DFT results

When orthorhombic Y6Pd2Al (space group Immm, #71) is calculated with r²SCAN, the ΔHf is -0.5 eV per atom.
We ran r²SCAN on tetragonal Sr4CaMg (space group P4/mmm, #123) and found that its ΔHf is 0.0 eV per atom.
We ran r2SCAN+rVV10 on C5H4MnN2O5 (space group P21) and found that its ΔHf is -0.8 eV per atom.
When monoclinic Ba12Pt5In (space group C2/m, #12) is calculated with r2SCAN+rVV10, the ΔHf is -0.6 eV per atom.
We ran r²SCAN on monoclinic Pt5Cu (space group C2/m, #12) and found that its ΔHf is -0.1 eV per atom.
When tetragonal Ru2AlSi (space group P4/mmm, #123) is calculated with r²SCAN, the ΔHf is -0.8 eV per atom.
We ran r2SCAN+rVV10 on orthorhombic Rb3AlAs2 (space group Ibam, #72) and found that its ΔHf is -0.6 eV per atom.
When tetragonal IrPd2Zn4 (space group I4/mmm, #139) is calculated with r²SCAN, the ΔHf is -0.4 eV per atom.
We ran r²SCAN on YAgZnF6 (space group P-31c) and found that its ΔHf is -3.0 eV per atom.
When rhombohedral Ni3CoSe6 (space group R3, #146) is calculated with r²SCAN, the ΔHf is -0.3 eV per atom.
When triclinic C10H9NO6 (space group P-1, #2) is calculated with r2SCAN+rVV10, the ΔHf is -0.3 eV per atom.
We ran r²SCAN on Zr6MnAu2 (space group P-62m) and found that its ΔHf is -0.3 eV per atom.
We ran r²SCAN on triclinic Pt4Cu5Al (space group P-1, #2) and found that its ΔHf is -0.4 eV per atom.
When rhombohedral BaYS2 (space group R-3m, #166) is calculated with r2SCAN+rVV10, the ΔHf is -2.4 eV per atom.
When triclinic AuAlTe2 (space group P-1, #2) is calculated with r2SCAN+rVV10, the ΔHf is -0.3 eV per atom.
We ran r2SCAN+U on CaMn2O(PO4)2 (space group Pnma) and found that its ΔHf is -2.6 eV per atom.
We ran r2SCAN+rVV10 on monoclinic Cs2KYBr6 (space group P2_1/c, #14) and found that its ΔHf is -2.1 eV per atom.
We ran r2SCAN+U on tetragonal RbFeF4 (space group P4/mmm, #123) and found that its ΔHf is -2.8 eV per atom.
When Li2MnNpCl8 (space group P2/m) is calculated with r2SCAN+U, the ΔHf is -1.9 eV per atom.
We ran r2SCAN+rVV10 on orthorhombic LaGaSb2 (space group C222_1, #20) and found that its ΔHf is -0.8 eV per atom.
We ran r²SCAN on hexagonal Sc6AuBi2 (space group P-62m, #189) and found that its ΔHf is -0.7 eV per atom.
We ran r²SCAN on monoclinic CaAu8Zn2 (space group C2/m, #12) and found that its ΔHf is -0.3 eV per atom.
We ran r²SCAN on orthorhombic Li2NH (space group Pnma, #62) and found that its ΔHf is -0.6 eV per atom. As measured, Li2NH (cubic) has a formation enthalpy of -221 kJ/mol, or -0.573 eV/atom (298 K).
We ran r2SCAN+rVV10 on monoclinic Rb6IBr5 (space group C2/m, #12) and found that its ΔHf is -1.9 eV per atom.